Computed values

[DFT (r2SCAN)] triclinic Pd5Au2O8(121) slab (space group P-1): surface energy per unit area = 0.97 J/m^2
[DFT (r2SCAN)] rhombohedral CaVO2(10-14) slab (space group R-3m): surface energy per unit area = 1.03 J/m^2
[DFT (r2SCAN)] monoclinic Ag2SiTe3(010) slab (space group Cc): surface energy per unit area = 0.28 J/m^2
[r2SCAN+U] hexagonal CdZnMo3O8(10-13) slab (space group P6_3mc) (remark: may be polar): surface energy per unit area = 1.25 J/m^2
[DFT (r2SCAN)] tetragonal TaPdPt2(112) slab (space group I4/mmm): surface energy per unit area = 2.12 J/m^2
[r2SCAN+rVV10] triclinic SbSeS5(011) slab (space group P1): surface energy per unit area = 0.14 J/m^2
[DFT (r2SCAN)] orthorhombic RbBiF4(013) slab (space group Pnma): surface energy per unit area = 0.37 J/m^2
[r2SCAN+rVV10] CdTe (space group Pa-3), (210) surface (remark: perhaps lowered by a distortion): surface energy per unit area = 0.38 J/m^2
[DFT (r2SCAN)] cubic SrGeO3(310) slab (space group Pm-3m): surface energy per unit area = 1.24 J/m^2
[r2SCAN+rVV10] hexagonal PF3(11-20) slab (space group P6_3mc): surface energy per unit area = 0.08 J/m^2
[DFT (r2SCAN)] tetragonal ordered In0.25Al0.75P(102) slab (space group I-42m): surface energy per unit area = 0.95 J/m^2
[r2SCAN+rVV10] triclinic ordered Cs2Te1.5S1.5(100) slab (space group P1): surface energy per unit area = 0.26 J/m^2
[DFT (r2SCAN)] orthorhombic PbV4O12(001) slab (space group Pbcn) (remark: perhaps lowered by a distortion): surface energy per unit area = 0.18 J/m^2
[DFT (r2SCAN)] tetragonal Mn5Sn7(312) slab (space group I4mm): surface energy per unit area = 0.76 J/m^2
[r2SCAN+rVV10] CdSbAs (space group I212121), (211) surface: surface energy per unit area = 0.59 J/m^2
[DFT (r2SCAN)] trigonal AlSnAsO6(10-11) slab (space group P312) (remark: may be polar): surface energy per unit area = 1.54 J/m^2
[DFT (r2SCAN)] monoclinic Ag5InSn(100) slab (space group C2/c): surface energy per unit area = 0.75 J/m^2
[DFT (r2SCAN)] cubic Na4Ca(CN2)3(110) slab (space group Im-3m): surface energy per unit area = 0.74 J/m^2
[r2SCAN+rVV10] tetragonal Zn4In2Te5(101) slab (space group I4_1/amd): surface energy per unit area = 0.36 J/m^2
[DFT (r2SCAN)] tetragonal MgAu2O4(121) slab (space group I4_1) (remark: may be polar): surface energy per unit area = 1.33 J/m^2
[DFT (r2SCAN)] cubic MgSc3N4(100) slab (space group Pm-3m): surface energy per unit area = 1.25 J/m^2
[DFT (r2SCAN)] tetragonal Sr3Pd2Cu4As6(001) slab (space group I-4m2): surface energy per unit area = 0.76 J/m^2
[DFT (r2SCAN)] orthorhombic Sc3CuAl7Ge(113) slab (space group Pmmm): surface energy per unit area = 1.35 J/m^2
[DFT (r2SCAN)] rhombohedral Y2Th2N3(0001) slab (space group R-3m): surface energy per unit area = 1.13 J/m^2